Computed values

Q: What does TM give for Ca3Sc3Ge2TaO14 (P321) (remark: doubtful: it includes the strain energy of another functional's geometry)?
A: The formation energy per atom is -2.93 eV atom⁻¹.

Task: estimate the r²SCAN result for the Pt-Cu-Al compound PtCuAl₂ (Imm2, no. 44).
Answer: formation energy per atom -0.53 eV atom⁻¹

Q: What does HSE give for the V-Sn compound V₇Sn (I4/mmm, no. 139)?
A: The formation energy per atom is -0.10 eV atom⁻¹.

Q: What does GGA-PBEsol give for indium gallium aluminum phosphide (InGa₂Al₂P₅) (I4̄m2, no. 119)?
A: The formation energy per atom is -0.42 eV atom⁻¹.